First-principles data

formula, system, functional, remark, result
"methylated amorphous SiO2 (a model of SiOCH), with 2.8 Si-CH3 and 1.4 OH per nm²", "reaction [C2H3O2]* + CoCp(CO)2 → [C2H3O2]Co(C5H5)(CO)* + CO (CoCp(CO)2 = dicarbonyl(cyclopentadienyl)cobalt) at a full inhibitor layer of acetic acid (bound by AcOH + OH* → C2H3O2* + H2O; 0.7 per nm²), 1.45 nm² cell, gas at 10 Pa", transition-state theory on rev-vdW-DF2//r2SCAN+rVV10, not checked against measurements; one patch of a glass that a learned potential made; the slab may have a lower form; with estimated vibrations, "log10 of the net rate per site in s⁻¹ at 150 °C, for this reaction in the absence of competing ones -20.5; log10 of the net rate per site in s⁻¹ at 250 °C, for this reaction in the absence of competing ones -16.8; log10 of the net rate per site in s⁻¹ at 350 °C, for this reaction in the absence of competing ones -14.2"
"amorphous MoO3 with 4.1 OH per nm² (a model of molybdenum's native oxide), carrying the product of Mo(MeCp)(CO)2(NO) → Mo(MeCp)(CO)(NO)* + CO", "reaction Mo(MeCp)(CO)(NO)* + H2 → MoH(MeCp)(CO)(NO)* + H* (with that H on an atom that held the fragment, with further changes of bonds), 1.46 nm² supercell, gas pressure 10 Pa", transition-state theory on r2SCAN+rVV10, "not checked against measurements; a spin crossing wasn't calculated; one patch of a glass that a learned potential made; other bonds change too; the precursor's own reaction is doubtful; the product can fall back, so it assumes a further step that takes 1 s", "log10 of the net rate per site in s⁻¹ at 150 °C, for this reaction in the absence of competing ones -9.5; log10 of the net rate per site in s⁻¹ at 250 °C, for this reaction in the absence of competing ones -8.8; log10 of the net rate per site in s⁻¹ at 350 °C, for this reaction in the absence of competing ones -9.1; log10 of the net rate per site in s⁻¹ at 450 °C, for this reaction in the absence of competing ones -9.4"